Compound; Space group; Case; Functional; Result; observed
TaReS2Te2; P3m1, No. 156; biaxially strained by -1.5% in the (0001) plane; PBE+D3(BJ); "lattice constant a 3.343 Å; lattice constant c 12.60 Å; density 9.348 g/cm³; mean distance to the nearest neighbour 2.528 Å; shortest distance from Ta to its first shell of neighbours 2.452 Å; longest distance from Ta to its first shell of neighbours 2.767 Å"; -
Ti2Ag; I4/mmm, No. 139; biaxially strained by -1% in the (001) plane; PBEsol; "lattice constant a 2.870 Å; lattice constant c 12.04 Å; density 6.814 g/cm³; mean distance to the nearest neighbour 2.803 Å; shortest distance from Ag to its first shell of neighbours 2.870 Å; longest distance from Ag to its first shell of neighbours 2.899 Å"; unstrained Ti2Ag (MoSi2 type (C11b), I4/mmm): a = 2.96, c = 11.85 Å (converted to the accepted unit cell)